Computed values

formula & case & method & remark & result \\
\hline
perovskite SrTiO3:Hf (1 Hf_Ti per 4 f.u.) & film orientation: (001), biaxial strain: +3%, SG: P2 & r2SCAN+rVV10 & not checked against measurements; for one orientation of the dopants & energy cost of straining the stress-free cell 91.5 meV per formula unit; average biaxial stress (+ tensile, − compressive) 6.5 GPa \\
perovskite SrTiO3 with 1 Hf for Ti in 4 formula units & (001) film clamped to the lattice of SrVO3, space group P4 & DFT (LDA) & not checked against measurements; for one orientation of the dopants & energy cost of straining the stress-free cell 88.4 meV per formula unit; average biaxial stress (+ tensile, − compressive) -9.4 GPa; ε_biaxial (positive in tension) -3.25 % \\
rutile TiO2 with 2 Al for Ti and 1 O vacancy in 8 formula units & lowest arrangement found, (101) film strained 50% of the way to the lattice of IrO2, space group P1 & r2SCAN+rVV10 & not checked against measurements & energy cost of straining the stress-free cell 0.8 meV per formula unit; average biaxial stress (+ tensile, − compressive) 0.1 GPa; in-plane strain imposed via the basal lattice parameter (positive = tensile) -0.66 %; in-plane film strain due to the mismatch in c (positive if tensile) 3.51 % \\
Sr5Ti4O13 member of the Ruddlesden-Popper homologous series & (001) film at +3% biaxial strain, space group Cmc21 & DFT (PBEsol) & not checked against measurements & energy cost of straining the stress-free cell 297.4 meV per formula unit; average biaxial stress (+ tensile, − compressive) 5.1 GPa \\
Ba2ZrO4 member of the Ruddlesden-Popper homologous series & P42/ncm phase, (001) film, biaxial strain of 0% & DFT (LDA) & not checked against measurements; functionals give different space groups & energy cost of straining the stress-free cell 0.0 meV per formula unit; average biaxial stress (+ tensile, − compressive) 0.0 GPa \\
perovskite SrTiO3:Ca (4 Ca_Sr per 8 f.u.) & one quasi-random cell, (001) film at -2% biaxial strain, space group P42mc & DFT (LDA) & not checked against measurements; the perovskite cell's tilts and polarity may come from its cation order; for one orientation of the dopants & energy cost of straining the stress-free cell 53.6 meV per formula unit \\
LaAlO3 perovskite & epitaxial (001) film at +1% misfit strain, orthorhombic Imma & r2SCAN+rVV10 & not checked against measurements & energy cost of straining the stress-free cell 11.0 meV per formula unit; average biaxial stress (+ tensile, − compressive) 3.4 GPa \\
BaSnO3 perovskite & I4/mcm phase, (001) film, biaxial strain of 0% & DFT (LDA) & not checked against measurements; its symmetry isn't settled & energy cost of straining the stress-free cell 0.1 meV per formula unit; average biaxial stress (+ tensile, − compressive) -0.1 GPa \\
TiO2:Sn (rutile, 1 Sn_Ti in 8 f.u.) & C2/m phase, (110) film, biaxial strain of 0% & DFT (PBEsol) & not checked against measurements & energy cost of straining the stress-free cell 0.0 meV per formula unit; average biaxial stress (+ tensile, − compressive) 0.0 GPa \\
SrZrO3 perovskite & film orientation (110), biaxial strain +2%, space group Pnma (No. 62) & DFT (PBEsol) & not checked against measurements & energy cost of straining the stress-free cell 38.6 meV per formula unit; average biaxial stress (+ tensile, − compressive) 4.7 GPa \\
SrSnO3 perovskite & film orientation (111), biaxial strain 0%, space group Pnma (No. 62) & r2SCAN+rVV10 & not checked against measurements & energy cost of straining the stress-free cell -0.1 meV per formula unit; average biaxial stress (+ tensile, − compressive) 0.0 GPa \\
rutile phase of TiO2 & (111) film at 50% of the full misfit strain on MoO2, space group C2/c & DFT (LDA) & not checked against measurements & energy cost of straining the stress-free cell 27.4 meV per formula unit; average biaxial stress (+ tensile, − compressive) 5.3 GPa; in-plane strain imposed via the basal lattice parameter (positive = tensile) 2.89 %; in-plane film strain due to the mismatch in c (positive if tensile) -2.76 % \\
oxygen-deficient Al-doped rutile TiO2 (2 Ti-site Al and 1 O vacancy in 16 f.u.) & epitaxial (100) film at a biaxial strain of -1%, most stable of the arrangements tested, Cm phase & r2SCAN+rVV10 & not checked against measurements; the rutile cell can't hold a distortion that may lower it & energy cost of straining the stress-free cell 6.1 meV per formula unit; average biaxial stress (+ tensile, − compressive) -3.3 GPa \\
TiO2:Ge (rutile, 1 Ge_Ti in 8 f.u.) & epitaxial (110) film fully strained on RuO2, monoclinic Cm phase & r2SCAN+rVV10 & not checked against measurements; for one orientation of the dopants & energy cost of straining the stress-free cell 98.9 meV per formula unit; average biaxial stress (+ tensile, − compressive) 7.9 GPa; in-plane strain imposed via the basal lattice parameter (positive = tensile) -2.15 %; in-plane film strain due to the mismatch in c (positive if tensile) 5.48 % \\
perovskite BaZrO3 & (111) film at 0% biaxial strain, space group C2/m & r2SCAN+rVV10 & not checked against measurements; its symmetry isn't settled & energy cost of straining the stress-free cell 0.0 meV per formula unit; average biaxial stress (+ tensile, − compressive) 0.0 GPa \\
NaCl-type MgO with 1 Be substituted for Mg per 16 formula units & epitaxial (001) film fully strained on VN, monoclinic Cm phase & DFT (PBEsol) & not checked against measurements & energy cost of straining the stress-free cell 32.1 meV per formula unit; average biaxial stress (+ tensile, − compressive) -10.1 GPa; ε_biaxial (positive in tension) -2.92 % \\
oxygen-deficient Mg-doped rutile TiO2 (1 Ti-site Mg and 1 O vacancy in 8 f.u.) & lowest-energy configuration found, (110) film epitaxially strained to IrO2, space group Cm & DFT (PBEsol) & not checked against measurements; for one orientation of the dopants; its symmetry isn't settled & energy cost of straining the stress-free cell 90.5 meV per formula unit; average biaxial stress (+ tensile, − compressive) 2.4 GPa; in-plane strain imposed via the basal lattice parameter (positive = tensile) -2.97 %; in-plane film strain due to the mismatch in c (positive if tensile) 6.09 % \\
SrTiO3 perovskite & (111)-oriented film under 0% biaxial strain, space group Cc & DFT (PBEsol) & not checked against measurements; its symmetry isn't settled & energy cost of straining the stress-free cell 0.0 meV per formula unit; average biaxial stress (+ tensile, − compressive) -0.2 GPa \\